Calculations on the gas-phase reaction ZnMe(NEt2) → ZnMe + NEt2 with ωB97M(2)//PBE0-D3(BJ) (remark: not checked against measurements) yield a bond dissociation enthalpy at 298 K of 309.8 kJ/mol.
Calculations on the gas-phase reaction WOF4(OMe2) → WOF4 + Me2O with PBE0-D3(BJ) (remark: this method missed its lab check) yield a bond dissociation enthalpy at 298 K of 77.2 kJ/mol and a reaction entropy at 298 K and 1 bar of 152 J/(mol K).
With CCSD(T)//PBE0-D3(BJ), we obtain for the gas-phase reaction Si(NMe2)3(NSi2H6) → Si(NMe2)3 + NSi2H6 (NSi2H6: disilylamido) (remark: not checked against measurements) a bond dissociation enthalpy at 298 K of 507.0 kJ/mol.
Calculations on the gas-phase reaction Zr(MeCp)Me3 → Zr(MeCp)Me2 + Me with CCSD(T)//PBE0-D3(BJ) (remark: not checked against measurements) yield a bond dissociation enthalpy at 298 K of 302.0 kJ/mol.